Computed values

With r2SCAN + Landauer transport, we obtain for the bcc W(110)/C/bcc W(110) junction with 12.3 C atoms per nm² (layers listed bottom to top, close-packed directions aligned) (remark: this method missed its lab check on sharp joins of pure metals; an idealized interface) a specific resistance of 1.33 fΩ m², a mean electron reflection probability of 51.6 % and a Landauer conductance per area of 0.3872 ×10¹⁵ S/m². Calculations on the fcc Ir(111) / 12.1 C atoms per nm² / fcc Ir(111) junction (listed from the bottom up, close-packed rows parallel, the two leads aligned) with r2SCAN + Landauer transport (remark: this method missed its lab check on sharp joins of pure metals; an idealized interface; a lower structure may exist) yield a specific resistance of 1.36 fΩ m², a mean electron reflection probability of 72.1 % and a Landauer conductance per area of 0.5290 ×10¹⁵ S/m². Calculations on fcc-Rh(111)/N/fcc-Rh(111) with an interfacial N areal density of 3.6 nm⁻² (bottom layer named first, in-plane close-packed rows parallel, upper lead aligned with lower lead) with LAK + Landauer transport (remark: the same calculation in r2SCAN missed its lab check on sharp joins of pure metals; an idealized interface) yield a specific resistance of 0.195 fΩ m², a mean electron reflection probability of 30.2 % and a Landauer conductance per area of 1.547 ×10¹⁵ S/m². With r2SCAN + Landauer transport, we obtain for the asymmetric 78.6° tilt grain boundary about [110], (0 0 1)/(-7 7 2) in bcc Mo (remark: this method missed its lab check) a specific resistance of 0.937 fΩ m², a mean electron reflection probability (incident from the (0 0 1) grain) of 54.0 %, a mean electron reflection probability (incident from the (-7 7 2) grain) of 52.2 % and a Landauer conductance per area of 0.5668 ×10¹⁵ S/m². Calculations on the Σ25 (430)[001] symmetric tilt grain boundary in fcc Cu with LAK + Landauer transport (remark: the same calculation in r2SCAN missed its lab check) yield a specific resistance of 0.0810 fΩ m², a mean electron reflection probability of 8.62 % and a Landauer conductance per area of 1.065 ×10¹⁵ S/m².